Calculated properties

HSE06 ΔSCF on r2SCAN+rVV10 geometries predicts that an N atom (bonded to 2 H and C) of gaseous isopropylamine (iPrNH2) (isolated molecule) has a N 1s XPS binding energy on the vacuum scale with single-line experimental calibration of 404.69 eV and a N 1s chemical shift referenced to the nitrogen atom bonded to 3 H in the free NH3 molecule of -0.83 eV.
PBEsol ΔSCF on r2SCAN+rVV10 geometries gives a C atom (in C4H10Ga; bonded to 2 H, C and Ga; one of 2 alike) of reacted GaEt3 (split into C4H10Ga (on Co) and C2H5 (on Co)) on pristine Co(0001) (coverage 1.19 × 10¹⁴ cm⁻²) (remark: its lab check passed, but had no case like this; other products may be lower) a C 1s BE (vs. EF, one-point calibration to experiment) of 283.28 eV.
scalar-relativistic LDA gives the O–Pt pair (neutral atoms, isolated) (lowest-energy state found, with respect to the isolated atoms) (remark: not checked against measurements; lacks spin-orbit coupling, which matters here) an interaction energy at a separation of 1.4 Å of -2.324 eV and an interaction energy at a separation of 1.5 Å of -4.892 eV.
r2SCAN+rVV10 gives P21/c HfO2 with 6.25% of the cations replaced by La, charge-balanced by O vacancies at 1.56% site concentration (lattice-matched to the polar phase's (001) plane under +3% biaxial strain, own minimum-energy orientation, cation disorder from a single Hf30La2O63 SQS) a crystallographic density of 9.711 g/cc and an effective polar optical phonon frequency of 319 cm^-1.
ωB97X-D3(BJ) predicts that gaseous MoO2Cl(NEtMe)⁻ (doublet, anion of: chloro(ethylmethylamido)dioxomolybdenum) has a Hirshfeld charge of the molybdenum atom of 0.69 e, a Hirshfeld atomic charge of each O of -0.49 e, a Hirshfeld charge of the chlorine atom of -0.36 e, a Hirshfeld group charge of the methylethylamido (NMeEt) ligand of -0.35 e, a Hirshfeld spin on Mo of 0.78 and a Hirshfeld spin population ρ_spin of each O of 0.02.
ωB97M-V//ωB97X-D3(BJ) gives gaseous FeF(CO)2 (name: dicarbonylfluoroiron) (remark: not checked against measurements; a ground state's spin is unsure) a vertical IE of 8.08 eV and an adiabatic ionization energy of 7.47 eV.
optB88-vdW//rev-vdW-DF2 gives the reaction SiHN(CH3)2* → SiN(CH3)2* + H* on Si-terminated MnP-type RhSi(011) (axes b < a < c) (remark: the same calculation in rev-vdW-DF2 missed its lab check) an ETS − EIS, with the adsorbed reactant as initial state of 0.74 eV.
PBEsol gives layered hexagonal (held flat) AlN with B on 16.7% of the cation sites (clamped to the wurtzite phase's (0001) plane at -1% biaxial strain, one quasi-random Al40B8N48 cell) (remark: not checked against measurements) an a-axis lattice constant of 2.995 Å and a lattice parameter c of 4.878 Å.
HSE06 predicts that sulfur on the nitrogen site in freestanding monolayer h-BN has a charge state with the lowest formation energy at midgap EF of 1 e, a maximum stable defect charge q_max of 1 e and a q_min (stable charge states) of -1 e.
r2SCAN gives P on C's site next to a vacancy of C in 4H-SiC in P63mc (4H polytype, charge -1, on the C site with 4 Si at 1.88 to 1.90 Å) (remark: such values missed their lab check) an initial-state C 1s ΔBE referenced to the defect-free host (1 atom, distance to defect center 3.0 Å, algebraic minimum over 2 nonequivalent sites at that distance) of -0.81 eV, a C 1s BE shift vs. defect-free bulk in the initial-state approximation (single atom 3.0 Å from the defect centre, higher-valued of 2 environments at this distance) of -0.72 eV, an initial-state C 1s ΔBE referenced to the defect-free host (1 atom, distance to defect center 3.1 Å, algebraic minimum over 2 nonequivalent sites at that distance) of -0.62 eV, a C 1s BE shift vs. defect-free bulk in the initial-state approximation (single atom 3.1 Å from the defect centre, higher-valued of 2 environments at this distance) of -0.42 eV, an initial-state C 1s core-level binding energy shift relative to the pristine crystal, averaged over 4 atoms at 3.2 Å from the defect center (lower value of 2 inequivalent site types at that distance) of -0.21 eV and a C 1s BE shift vs. defect-free bulk in the initial-state approximation (single atom 3.2 Å from the defect centre, higher-valued of 2 environments at this distance) of -0.17 eV.
PBE0-D3(BJ)//ωB97X-D3(BJ) gives the gas-phase dissociative ionization e⁻ + SiH2FCl → SiHFCl + H⁺ + 2 e⁻ (remark: not checked against measurements) a thermodynamic threshold (T = 0 K) of 17.41 eV.
ωB97M-V/SMD//B3LYP-D4 predicts that the aqueous cleavage of the Si-O bond of Si(OH)3-OSi(OH)3 (a cluster model of SiO2) by water (helped by H3PO4) (3 further explicit waters, etchant at 1 mol/L, an alternative to the lowest path found, associative path) (remark: this method missed its lab check) has a ΔG‡(25 °C, largest rise from reactants or any earlier minimum) of 91.7 kJ mol⁻¹.